DFT results

Within DFT-HSE06, C on Al's site next to Ga on Al's site in alpha-Al2O3 in R-3c (charge 0, spin 1/2, about C1 symmetry) (remark: this charge is never the stable one) is found to have a spin population summed over all Al atoms of 0.04 electrons, a spin population summed over all C atoms of 0.67 electrons, a spin population summed over all Ga atoms of 0.01 electrons and a spin population summed over all O atoms of 0.28 electrons. Within DFT-HSE06, the complex formed by a native N interstitial and Al-site Y in aluminum nitride (spin-1/2 center with charge 0, near-Cs symmetry) is found to have a spin population summed over all Al atoms of 0.05 electrons, a spin population summed over all N atoms of 0.90 electrons and a spin population summed over all Y atoms of 0.05 electrons. Within r2SCAN on HSE06 geometries, the complex formed by C-site B and Si-site Al in 4H-silicon carbide (4H, charge state +1, S = 1/2, hexagonal Si and quasi-cubic C sites, approximately Cs symmetry) (remark: this charge is never the stable one; probably depends on the cell's size; a mean over unlike nuclei or directions) is found to have a spin population summed over all Al atoms of 0.00 electrons, a spin population summed over all B atoms of 0.13 electrons, a spin population summed over all C atoms of 0.79 electrons and a spin population summed over all Si atoms of 0.08 electrons. Within DD-PBE0 on HSE06 geometries, Al on Si's site next to interstitial K in alpha-quartz SiO2 in P3221 (charge +1, spin 1/2, about C1 symmetry) (remark: HSE06, which gave the structure, may spread the hole too far) is found to have a spin population summed over all Al atoms of -0.01 electrons, a spin population summed over all K atoms of 0.00 electrons, a spin population summed over all O atoms of 1.02 electrons and a spin population summed over all Si atoms of -0.01 electrons. Al on Y's site next to N on O's site in cubic Y2O3 in Ia-3 (charge 0, spin 1/2, on the Y site with 6 O at a mean 2.28 Å, about C1 symmetry) was studied in DFT-HSE06, where its spin population summed over all Al atoms equals -0.01 electrons, its spin population summed over all N atoms equals 0.87 electrons, its spin population summed over all O atoms equals 0.11 electrons and its spin population summed over all Y atoms equals 0.02 electrons. Within DD-PBE0 on HSE06 geometries, the complex formed by O-site F and Ti-site Al in antiferrodistortive strontium titanate (q = +1, S = 1/2, O site (4 Sr + 2 Ti neighbors, mean distance 2.49 Å), point group ~C1) (remark: some of the distortion may be the host's own) is found to have a spin population summed over all Al atoms of -0.01 electrons, a spin population summed over all F atoms of 0.00 electrons, a spin population summed over all O atoms of 1.05 electrons, a spin population summed over all Sr atoms of -0.01 electrons and a spin population summed over all Ti atoms of -0.03 electrons. The complex formed by a native C interstitial and Al on a lattice site in carbon in Fd3̄m, No. 227 (charge state 0, total spin 1/2, approximate point group C1) was studied in DD-PBE0 on HSE06 geometries, where its spin population summed over all Al atoms equals 0.00 electrons and its spin population summed over all C atoms equals 1.00 electrons. Within DD-PBE0 on HSE06 geometries, Al on B's site next to B on N's site in h-BN in P63/mmc (at the measured lattice, charge +3, spin 1/2, about Cs symmetry) is found to have a spin population summed over all Al atoms of 0.11 electrons, a spin population summed over all B atoms of 0.68 electrons and a spin population summed over all N atoms of 0.21 electrons. The complex formed by Ge-site P and Ge-site Al in α-quartz germanium dioxide in P3₁21, No. 152 (charge state +1, total spin 1/2, approximate point group C1) was studied in DD-PBE0 on HSE06 geometries (remark: HSE06, which gave the structure, may spread the hole too far), where its spin population summed over all Al atoms equals -0.01 electrons, its spin population summed over all Ge atoms equals -0.01 electrons, its spin population summed over all O atoms equals 1.02 electrons and its spin population summed over all P atoms equals 0.00 electrons. Within PBEsol on HSE06 geometries, the complex formed by Hf-site Lu and Hf-site Al in monoclinic hafnium oxide (charge state -1, total spin 1/2, approximate point group C1) (remark: this charge is never the stable one) is found to have a spin population summed over all Al atoms of 0.00 electrons, a spin population summed over all Hf atoms of -0.01 electrons, a spin population summed over all Lu atoms of 0.01 electrons and a spin population summed over all O atoms of 1.00 electrons. Al on La's site next to N on O's site in hexagonal La2O3 in P-3m1 (charge +2, spin 1/2, on the O site with 4 La at a mean 2.39 Å, about C1 symmetry) was studied in PBEsol on HSE06 geometries, where its spin population summed over all Al atoms equals 0.01 electrons, its spin population summed over all La atoms equals 0.03 electrons, its spin population summed over all N atoms equals 0.61 electrons and its spin population summed over all O atoms equals 0.35 electrons. The complex formed by Zr-site Sc and Zr-site Al in monoclinic zirconia (charge state -1, total spin 1/2, approximate point group C1) was studied in PBEsol on HSE06 geometries (remark: this charge is never the stable one), where its spin population summed over all Al atoms equals -0.01 electrons, its spin population summed over all O atoms equals 1.04 electrons, its spin population summed over all Sc atoms equals -0.01 electrons and its spin population summed over all Zr atoms equals -0.02 electrons. The complex formed by N on a lattice site and Al on a lattice site in germanium (experimental lattice parameters, q = -1, S = 1/2, approximately Cs symmetry) was studied in DFT-HSE06 (remark: this charge is never the stable one), where its spin population summed over all Al atoms equals 0.01 electrons, its spin population summed over all Ge atoms equals 0.85 electrons and its spin population summed over all N atoms equals 0.14 electrons. The complex formed by Hf-site Ti and Hf-site Al in ordered Hf₀.₅Zr₀.₅O₂ in Pc, No. 7 (polar orthorhombic, layer-by-layer Hf/Zr ordering on (001), defect charge 0, total spin 1/2, defect point group ≈ C1) was studied in DFT-HSE06 (remark: a lower, rearranged state exists), where its spin population summed over all Al atoms equals -0.01 electrons, its spin population summed over all Hf atoms equals 0.00 electrons, its spin population summed over all O atoms equals 1.03 electrons, its spin population summed over all Ti atoms equals -0.01 electrons and its spin population summed over all Zr atoms equals -0.01 electrons.